DFT results

formula  space group  case  method  remark  result
Ti3Ge2SiN8  R3m, rhombohedral  -  SevenNet-0 (machine-learned potential)  -  formation enthalpy -0.86 eV/atom
K2Au2TiSe4  C222  on the lattice of K2Ag2TiSe4  DFT-HSE06  -  computed direct gap Eg,dir 2.233 eV; median energy of optical transitions 5.439 eV
ZrTa2Al4  I4/mmm  -  rSCAN  -  reflectivity R(λ = 589 nm) 51.90 %; index of refraction at 589 nm 3.487; optical constant k at λ = 589 nm 2.977; index of refraction at 193 nm 1.916; optical constant k at λ = 193 nm 2.678
FeCoGa  P3m1, trigonal  -  DFT (LDA)  -  net magnetization 0.78 μ_B/atom
Lu2SbO2  I4/mmm, tetragonal  -  DFT-r2SCAN  -  formation enthalpy -2.91 eV/atom
MgCdCu3Ga  P6_3mc, hexagonal  -  PET-OMAD-S (machine-learned potential)  -  formation enthalpy -0.18 eV/atom
TiMnPd6  P4/mmm, tetragonal  -  WC  -  net magnetization 0.53 μ_B/atom
FeNi7B4  Cmm2, orthorhombic  -  HSE12  doubtful  volume 8.8 Å³/atom